Q: What does LDA give for Sr and Ti co-doped wurtzite AlN (25% and 25% of cation sites, respectively) (zero pressure, one Al24Sr12Ti12N48 SQS) (remark: not checked against measurements)?
A: The a-axis lattice constant is 3.345 angstrom and the c-axis lattice parameter is 5.168 angstrom.

Task: estimate the LDA result for SrZrO3 (perovskite) (orthorhombic Pnma film, (001) epitaxy, isotropic in-plane strain +1%, pseudocubic axes b ≥ a) (remark: not checked against measurements).
Answer: a-axis lattice constant 4.096 angstrom, b lattice parameter 4.096 angstrom, c-axis lattice constant 4.022 angstrom, formula-unit volume 67.47 Å^3 and ⟨B–X–B⟩ angle (B = octahedral cation, X = bridging anion) 154.6 °

Task: estimate the r²SCAN+rVV10 result for SrTiO3 (perovskite, 8 f.u. cell, 4 Ca in place of Sr) (0% biaxially strained (111) film modeled by one SQS, P1 space group, pseudocubic axes ordered a ≤ b ≤ c) (remark: not checked against measurements).
Answer: a-axis lattice constant 3.852 angstrom, b lattice parameter 3.857 angstrom, c-axis lattice constant 3.890 angstrom and formula-unit volume 57.80 Å^3

Q: What does r²SCAN give for polar orthorhombic (Pca21) HfO2 with N on 3.12% of the anion sites and compensating vacancies on 1.56% of the O sites ((111) film at +2% biaxial strain, Hf32O61N2 cell) (remark: not checked against measurements)?
A: The a-axis lattice constant is 5.302 angstrom, the unit-cell parameter b is 5.075 angstrom and the c-axis lattice parameter is 5.104 angstrom.